[r2SCAN shifted to the HSE06 gap] orthorhombic Li3AgSe2 [Ibam]: refractive index n along [100] at λ = 589 nm = 2.39, refractive index along the b axis at 589 nm = 2.36, refractive index n in the crystallographic c direction at λ = 589 nm = 2.35
[r2SCAN shifted to the HSE06 gap] alpha-Ga4GeO8 [C2/m]: refractive index at 589 nm normal to the bc plane = 1.84, refractive index n in the crystallographic c direction at λ = 589 nm = 1.85, refractive index along the b axis at 589 nm = 1.88
[r2SCAN shifted to the HSE06 gap] monoclinic Ga2Se2S [Cc]: principal refractive index at 589 nm (3° from a) = 2.65, refractive index along the b axis at 589 nm = 2.70, index of refraction at 589 nm almost perpendicular to the ab-plane = 2.74
[r2SCAN shifted to the HSE06 gap] tetragonal RbKLi2S2 [P4mm]: n_o(589 nm) = 1.95, refractive index n in the crystallographic c direction at λ = 589 nm = 1.97
[r2SCAN+rVV10 shifted to the HSE06 gap] triclinic TlHg2AlBr4 [P1]: index of refraction at 589 nm almost perpendicular to the ab-plane = 2.28, refractive index n at 14° from [010] (λ = 589 nm) = 2.40, principal refractive index at 589 nm (33° from a) = 2.59
[r2SCAN+rVV10 shifted to the HSE06 gap] rhombohedral HgTl2Te [R-3m]: n_o(589 nm) = 5.95, refractive index n in the crystallographic c direction at λ = 589 nm = 4.94
[r2SCAN+U shifted to the HSE06 gap] rhombohedral Cs2LiMo3F12 [R-3m]: n_o(589 nm) = 1.56, refractive index n in the crystallographic c direction at λ = 589 nm = 1.60
[r2SCAN+rVV10 shifted to the HSE06 gap] Tl2CuNbS4 [Fddd]: refractive index n along [100] at λ = 589 nm = 3.05, refractive index along the b axis at 589 nm = 2.84, refractive index n in the crystallographic c direction at λ = 589 nm = 2.81